{"formula": "monoclinic Hf₂TiVO₈ (hafnium titanium vanadium oxide)", "sg": "P2/m, no. 10", "xc": "PBE", "maximum local spin moment [μB]": 1.003}
{"formula": "orthorhombic RbFeTa₂O₇ (rubidium iron tantalum oxide)", "sg": "Pmc2₁, no. 26", "xc": "PBE+U", "maximum local spin moment [μB]": 4.250}
{"formula": "trigonal Sr₂GeCrO₆", "sg": "P3̄m1, no. 164", "xc": "HSE03", "maximum local spin moment [μB]": 1.789}
{"formula": "Ca2VSi2O8", "sg": "P4bm", "xc": "r2SCAN", "maximum local spin moment [μB]": 1.020}
{"formula": "Li4Cr5O12", "sg": "P-3", "xc": "PBE+U", "maximum local spin moment [μB]": 2.480}
{"formula": "rhombohedral CrVO₃ (chromium vanadium oxide)", "sg": "R32, no. 155", "case": "+2% (0001) biaxial strain", "xc": "revTPSS", "maximum local spin moment [μB]": 2.710}
{"formula": "tetragonal MnCd₂S₃ (manganese cadmium sulfide)", "sg": "I4̄m2, no. 119", "case": "same cell size and shape as MnHg₂S₃", "xc": "PBEsol", "maximum local spin moment [μB]": 3.863}
{"formula": "BaCaV2O7", "sg": "Immm", "xc": "PBE+U", "maximum local spin moment [μB]": 0.000}